Task: estimate the HSE06 result for Cl2 Ge1 Mo2 Te4 (P-3m1, #164).
Answer: computed minimum vertical gap between the valence and conduction bands 1.36 eV and computed SOC-corrected band gap 1.13 eV

Task: estimate the r2SCAN result for bismuth antimonate (Pnna, #52).
Answer: K0 125 GPa